## 4H-silicon carbide, Ni replacing C (Ni_C), substitutional site 2a, coordination number 4 with Si ligands, mean bond length at the site 1.89 Å
HSE results
closest nickel–silicon distance, charge state +2: 2.12 Å
off-center displacement of Ni (charge state +2): 1.32 Å
closest nickel–silicon distance, charge state +1: 2.10 Å
off-center displacement of Ni (charge state +1): 0.26 Å
closest nickel–silicon distance, charge state 0: 2.05 Å
off-center displacement of Ni (charge state 0): 0.31 Å

## zinc-blende Ge₀.₅Si₀.₅, Ni in an interstitial position (Niᵢ)
DD-RSH-CAM results
closest nickel–silicon distance, charge state +1: 2.35 Å
closest nickel–silicon distance, charge state 0: 2.29 Å

## ordered Ge₀.₂₅Si₀.₇₅ in P-4m2, Ni replacing Ge (Ni_Ge), ordered phase of the alloy
DD-RSH-CAM results
closest nickel–silicon distance, charge state 0: 2.37 Å
off-center displacement of Ni (charge state 0): 0.08 Å
closest nickel–silicon distance, charge state -1: 2.37 Å
off-center displacement of Ni (charge state -1): 0.17 Å
closest nickel–silicon distance, charge state -2: 2.37 Å
off-center displacement of Ni (charge state -2): 0.13 Å